Task: estimate the G0W0@ωB97X-D3(BJ)//ωB97X-D3(BJ) result for gaseous Ru(NH2)(hfac)(CO)2 (name: amidodicarbonyl(hexafluoroacetylacetonato)ruthenium) (remark: not checked against measurements).
Answer: negative of the energy of occupied level 31 relative to vacuum, counted from the highest, degenerate levels grouped 32.8 eV, negative of the energy of occupied level 32 relative to vacuum, counted from the highest, degenerate levels grouped 35.2 eV, negative of the energy of occupied level 33 relative to vacuum, counted from the highest, degenerate levels grouped 38.4 eV and negative of the energy of occupied level 34 relative to vacuum, counted from the highest, degenerate levels grouped 41.1 eV

Task: estimate the G0W0@ωB97X-D3(BJ)//ωB97X-D3(BJ) result for gaseous MoCl5(py) (name: pentachloro(pyridine)molybdenum) (remark: not checked against measurements).
Answer: negative of the energy of occupied level 31 relative to vacuum, counted from the highest, degenerate levels grouped 25.0 eV, negative of the energy of occupied level 32 relative to vacuum, counted from the highest, degenerate levels grouped 26.3 eV and negative of the energy of occupied level 33 relative to vacuum, counted from the highest, degenerate levels grouped 30.3 eV